{"formula": "SrV2O6", "sg": "Pnma", "xc": "r2SCAN", "square root of the a-axis mean-square displacement of O at 298 K [Å]": 0.090, "root-mean-square displacement of oxygen atoms along b at 298 K [Å]": 0.090, "√⟨u_c²⟩ of O at 298 K [Å]": 0.102}
{"formula": "Sr2AgBiO6", "sg": "P21/c, No. 14", "xc": "r2SCAN", "square root of the a-axis mean-square displacement of Ag at 298 K [Å]": 0.072, "root-mean-square displacement of silver atoms along b at 298 K [Å]": 0.062, "√⟨u_c²⟩ of Ag at 298 K [Å]": 0.088, "square root of the a-axis mean-square displacement of Sr at 298 K [Å]": 0.092, "root-mean-square displacement of strontium atoms along b at 298 K [Å]": 0.094, "√⟨u_c²⟩ of Sr at 298 K [Å]": 0.102}
{"formula": "La4O4SeS2", "sg": "Amm2, No. 38", "xc": "r2SCAN", "square root of the a-axis mean-square displacement of Se at 298 K [Å]": 0.110, "root-mean-square displacement of selenium atoms along b at 298 K [Å]": 0.092, "√⟨u_c²⟩ of Se at 298 K [Å]": 0.089, "square root of the a-axis mean-square displacement of S at 298 K [Å]": 0.129, "root-mean-square displacement of sulfur atoms along b at 298 K [Å]": 0.093, "√⟨u_c²⟩ of S at 298 K [Å]": 0.097}
{"formula": "orthorhombic LiMgN", "xc": "r2SCAN", "square root of the a-axis mean-square displacement of Li at 298 K [Å]": 0.120, "root-mean-square displacement of lithium atoms along b at 298 K [Å]": 0.099, "√⟨u_c²⟩ of Li at 298 K [Å]": 0.102, "square root of the a-axis mean-square displacement of Mg at 298 K [Å]": 0.069, "root-mean-square displacement of magnesium atoms along b at 298 K [Å]": 0.075, "√⟨u_c²⟩ of Mg at 298 K [Å]": 0.073}
{"formula": "MgFeO3", "sg": "R-3, No. 148", "xc": "r²SCAN+U", "√⟨u_c²⟩ of Mg at 298 K [Å]": 0.074, "u_rms,⊥c(Mg, 298 K) [Å]": 0.072, "√⟨u_c²⟩ of Fe at 298 K [Å]": 0.062, "u_rms,⊥c(Fe, 298 K) [Å]": 0.058, "√⟨u_c²⟩ of O at 298 K [Å]": 0.073, "u_rms,⊥c(O, 298 K) [Å]": 0.072}
{"formula": "BaSr2S3", "sg": "P-3m1, No. 164", "xc": "r²SCAN+rVV10", "√⟨u_c²⟩ of Ba at 298 K [Å]": 0.096, "u_rms,⊥c(Ba, 298 K) [Å]": 0.094, "√⟨u_c²⟩ of Sr at 298 K [Å]": 0.092, "u_rms,⊥c(Sr, 298 K) [Å]": 0.094, "√⟨u_c²⟩ of S at 298 K [Å]": 0.096, "u_rms,⊥c(S, 298 K) [Å]": 0.096}
{"formula": "LiLa4AuO8", "sg": "Cmmm, No. 65", "xc": "r2SCAN", "square root of the a-axis mean-square displacement of Li at 298 K [Å]": 0.126, "root-mean-square displacement of lithium atoms along b at 298 K [Å]": 0.122, "√⟨u_c²⟩ of Li at 298 K [Å]": 0.126, "square root of the a-axis mean-square displacement of La at 298 K [Å]": 0.069, "root-mean-square displacement of lanthanum atoms along b at 298 K [Å]": 0.069, "√⟨u_c²⟩ of La at 298 K [Å]": 0.069}
{"formula": "Ag2Se", "sg": "Pnma", "xc": "r2SCAN", "square root of the a-axis mean-square displacement of Ag at 298 K [Å]": 0.171, "root-mean-square displacement of silver atoms along b at 298 K [Å]": 0.151, "√⟨u_c²⟩ of Ag at 298 K [Å]": 0.155, "square root of the a-axis mean-square displacement of Se at 298 K [Å]": 0.129, "root-mean-square displacement of selenium atoms along b at 298 K [Å]": 0.125, "√⟨u_c²⟩ of Se at 298 K [Å]": 0.131}
{"formula": "HoCr2Si2", "sg": "I4/mmm, No. 139", "xc": "r2SCAN", "√⟨u_c²⟩ of Ho at 298 K [Å]": 0.071, "u_rms,⊥c(Ho, 298 K) [Å]": 0.067, "√⟨u_c²⟩ of Cr at 298 K [Å]": 0.063, "u_rms,⊥c(Cr, 298 K) [Å]": 0.076, "√⟨u_c²⟩ of Si at 298 K [Å]": 0.071, "u_rms,⊥c(Si, 298 K) [Å]": 0.074}
{"formula": "RbLaF4", "sg": "Pnma, No. 62", "xc": "r2SCAN", "square root of the a-axis mean-square displacement of Rb at 298 K [Å]": 0.106, "root-mean-square displacement of rubidium atoms along b at 298 K [Å]": 0.138, "√⟨u_c²⟩ of Rb at 298 K [Å]": 0.113, "square root of the a-axis mean-square displacement of La at 298 K [Å]": 0.081, "root-mean-square displacement of lanthanum atoms along b at 298 K [Å]": 0.073, "√⟨u_c²⟩ of La at 298 K [Å]": 0.088}
{"formula": "Lu4Zr3O12", "sg": "P-1", "xc": "r2SCAN", "square root of the a-axis mean-square displacement of O at 298 K [Å]": 0.074, "root-mean-square displacement of oxygen atoms along b at 298 K [Å]": 0.075, "√⟨u_c²⟩ of O at 298 K [Å]": 0.083}
{"formula": "Ca3Ga2N4", "sg": "C2/c, No. 15", "xc": "r2SCAN", "square root of the a-axis mean-square displacement of N at 298 K [Å]": 0.075, "root-mean-square displacement of nitrogen atoms along b at 298 K [Å]": 0.072, "√⟨u_c²⟩ of N at 298 K [Å]": 0.083}